Simulation summary

When Pt on Si's site next to interstitial C in diamond cubic Si (space group Fd-3m) (net spin 1 μB at charge +1 and 0 μB at charge 0, in a metastable form at charge 0) is calculated with HISS (remark: the same atoms are lower as another defect; this method missed its lab check), the (0/+) donor level above the valence band is 0.63 eV and the (0/+) donor level below the conduction band is 0.79 eV.